According to HISS+SOC, trigonal Cs1 H6 In1 Li1 Rb1 (P3m1) (+1.6% biaxial strain in (0001), no Poisson relaxation) has a computed band gap of 2.9 eV.
At the PET-OMAD-S (machine-learned potential) level, rhombohedral As3 Ga4 In1 P2 (R3m) (pressure: 2 GPa) shows a lowest optical phonon at the zone centre (negative if imaginary) of 37.27 cm⁻¹.
According to DFT-r2SCAN, In2PSb (R3m) (at 3 GPa) has a density of states within about 0.2 eV of the Fermi level of 0.025 states/eV per atom.
At the DFT-HSE06 level, cubic Co4 Nb1 Ni1 (F-43m) (remark: doubtful: the run may have ended in a false, metastable or unconverged electronic or spin state; without LO-TO splitting) shows a highest zone-center phonon of 276 cm⁻¹.
According to MACE-MPA-0+D3(BJ) (machine-learned potential), monoclinic Br4 Cd1 Cl2 Ir1 Rb1 (C2) has a volume of 32 Å³ per atom.
According to DFT-r2SCAN, orthorhombic Ag3 Co2 Pd1 Sc3 Zn3 (Imm2) has a magnetic moment of 0.2 μB per atom.
At the DFT-r2SCAN level, LaCo2SiAs (I4mm) shows a density of 7.201 g/cm³, a mean distance to the nearest neighbour of 2.477 Å, a lattice constant a of 4.082 Å, a lattice constant c of 9.959 Å and a mean distance from the As site to its 4 nearest neighbours of 2.354 Å.
According to DFT-r2SCAN, monoclinic Al5 Cu1 Pt2 (Pm) (keeping the Ni2CuAl5 lattice) has a computed band gap of 0.0 eV.